Simulation summary

According to r²SCAN+rVV10, C₂H₆Cd₃I₆N₂O₂ [No. 58] has a cell volume per atom of 22 Å3/atom.
According to DFT-r2SCAN, Co₄NiAl₅ [No. 123] has a cell volume per atom of 11 Å3/atom.
At the DFT-r2SCAN level, Cr2ZrS4 [C2/m] shows a cell volume per atom of 19 Å3/atom.
At the DFT-r2SCAN level, LiRa2AtO6 [Fm-3m] shows a cell volume per atom of 15 Å3/atom.